Simulation summary

Q: What does r²SCAN+D3(BJ)-ATM give for Ge substituting for P in LiPVO4F (space group P-1) (1 in 4)?
A: The calculated largest energy gap near the Fermi level is 1.614 eV and the calculated electronic gap between occupied and empty levels is 0.000 eV.

Task: estimate the PET-OMAD-S (machine-learned potential) result for Cu<sub>2</sub>PtRh (space group R3m).
Answer: bulk modulus B<sub>0</sub> 209 GPa

Q: What does OFR2 give for a neutral Sn-site vacancy (next to 4 Si) in CSi<sub>9</sub>Sn<sub>2</sub> (space group P3m1) (36-atom supercell, referenced to the pure elements) (remark: doubtful: it includes the strain energy of another functional's geometry)?
A: The defect formation enthalpy ΔH<sub>f</sub> is 1.31 eV.

Task: estimate the DFT (PBEsol) result for the (100) surface of ScPd5Ag2 (space group I4/mmm) (6.0 Å film) (remark: doubtful).
Answer: DOS within ~0.2 eV of E<sub>F</sub> 0.479 states/eV per atom